First-principles data

* hexagonal Ni₂P: r²SCAN resistivity rise at 300 K 0.37 % per K, resistivity at 77 K 6.7 μΩ cm, resistivity of 8nm wire along best of three axes at 300 K 57 μΩ cm, current weighted mean free path at 300 K 3.8 nm, Drude lifetime at 300 K 8.1 fs, electronic thermal conductivity by Wiedemann Franz at 300 K 18 W/(m K)
* In₃Rh₂La₃ in C2/m: r²SCAN resistivity rise at 300 K 0.34 % per K, resistivity at 77 K 15 μΩ cm, resistivity of 8nm wire along best of three axes at 300 K 84 μΩ cm, current weighted mean free path at 300 K 4.1 nm, Drude lifetime at 300 K 8.5 fs, electronic thermal conductivity by Wiedemann Franz at 300 K 11 W/(m K)
* SnPtEr in P-62m: r²SCAN resistivity rise at 300 K 0.34 % per K, resistivity at 77 K 6.3 μΩ cm, resistivity of 8nm wire along best of three axes at 300 K 28 μΩ cm, current weighted mean free path at 300 K 11 nm, Drude lifetime at 300 K 17 fs, electronic thermal conductivity by Wiedemann Franz at 300 K 24 W/(m K)
* Hf₄C₃N in Pm-3m: r²SCAN resistivity rise at 300 K 0.48 % per K, resistivity at 77 K 1.3 μΩ cm, resistivity of 8nm wire along best of three axes at 300 K 27 μΩ cm, current weighted mean free path at 300 K 12 nm, Drude lifetime at 300 K 14 fs, electronic thermal conductivity by Wiedemann Franz at 300 K 52 W/(m K)